Task: estimate the rev-vdW-DF2 result for MgN2 in I4/mmm.
Answer: calculated energy gap 0.0 eV